Computed values

saddle point for the gas-phase Ru(OH)F4 + H2O → Ru(OH)2F3 + HF protonolysis reaction, on the quartet potential energy surface | ωB97X-D3(BJ) | length of the Ru-F bond being cleaved 2.14 Å | MBO of the breaking Ru–F bond 0.38 | length of the H-O bond being cleaved 1.38 Å | MBO of the breaking H–O bond 0.30 | r_Ru–O (forming bond) 1.97 Å | Mayer bond order (MBO) of the Ru–O bond being formed 0.77
gas-phase reaction RuF5 + CH3CH2OH → Ru(CH3CH2O)F4 + HF | ωB97X-D3(BJ) | length of the reacting Ru–F bond in the first reactant 1.83 Å | Mayer bond order (MBO) of the reactive Ru–F bond in the first reactant 0.89 | Hirshfeld stockholder charge of the first reactant's ruthenium atom 1.02 e | reacting H-O bond distance in reactant 2 0.96 Å | Mayer bond index for the H-O bond that reacts in the second reactant 0.98